Computed values

Task: estimate the r2SCAN result for the (110) surface plane of MnNi2Pt [P4/mmm].
Answer: surface energy per unit area 2.25 J m⁻²

Q: What does r²SCAN+rVV10 give for the (331) surface plane of cubic Cs2NaSbCl6 (remark: perhaps lowered by a distortion)?
A: The surface energy per unit area is 0.32 J m⁻².

Task: estimate the r2SCAN result for the (001) surface of CuNi6O12 [I-4m2].
Answer: surface energy per unit area 0.60 J m⁻²

Q: What does r2SCAN give for the (110) surface of Pt2B [Pnnm]?
A: The surface energy per unit area is 1.57 J m⁻².

Q: What does r²SCAN+rVV10 give for the (01-12) surface plane of CsNdCuTe3 [R3m]?
A: The surface energy per unit area is 0.25 J m⁻².

Task: estimate the r2SCAN result for the (101) surface plane of Li2PdSi [P4_2/mmc].
Answer: surface energy per unit area 0.80 J m⁻²

Q: What does r2SCAN give for the (101) surface of Ba3Al6Ge2O16 [P1] (remark: perhaps lowered by a distortion)?
A: The surface energy per unit area is 1.31 J m⁻².

Q: What does PBEsol give for the (110) surface plane of Bi3Ti3O11 [Pn-3]?
A: The surface energy per unit area is 0.83 J m⁻².

Task: estimate the r²SCAN+rVV10 result for the (010) surface plane of Li3PS4 [Pmn2_1].
Answer: surface energy per unit area 0.36 J m⁻²

Q: What does r2SCAN give for the (100) surface plane of CdBe5Se6 [P2_1]?
A: The surface energy per unit area is 0.37 J m⁻².

Task: estimate the r2SCAN result for the (21-30) surface plane of Cu9Zn7Ga2 [P-31m].
Answer: surface energy per unit area 1.36 J m⁻²

Q: What does r2SCAN give for the (112) surface plane of PbLa2S4 [I-42d]?
A: The surface energy per unit area is 0.57 J m⁻².